Calculated properties

[r2SCAN+rVV10] P4mm PbTiO₃(100) with a Pm-3m LaCd(110) overlayer: shortest distance across the interface = 2.40 angstrom, dipole-induced potential shift at the interface = -0.22 eV
[r2SCAN+rVV10] C2/m BaBiO₃(001) with a P6₃/mmc Ti₂InN(0001) overlayer: shortest distance across the interface = 2.17 angstrom, dipole-induced potential shift at the interface = 0.46 eV
[r2SCAN+rVV10] Fm-3m Na₂S(110) with a Ccce AuSn₄(110) overlayer: shortest distance across the interface = 2.67 angstrom, dipole-induced potential shift at the interface = 1.53 eV
[r2SCAN+rVV10] F-43m ZnSe(110) with a Pm-3m Ni₃Ge(110) overlayer: shortest distance across the interface = 2.27 angstrom, dipole-induced potential shift at the interface = -0.23 eV
[r2SCAN+rVV10] C2/m Sc2Si2O7(110) on Fd-3m C(111): shortest distance across the interface = 1.44 angstrom
[r2SCAN+rVV10] P63/mmc C(0001) on P-3m1 La2O3(0001): shortest distance across the interface = 3.15 angstrom, dipole-induced potential shift at the interface = -0.36 eV
[r2SCAN+rVV10] Pm-3m TiIr3(111) on P-31m PbSb2O6(11-20): shortest distance across the interface = 1.93 angstrom, dipole-induced potential shift at the interface = 0.08 eV
[r2SCAN+rVV10] P-6m2 WC(10-10) on P42/mnm MgF2(100): shortest distance across the interface = 2.82 angstrom, dipole-induced potential shift at the interface = 0.05 eV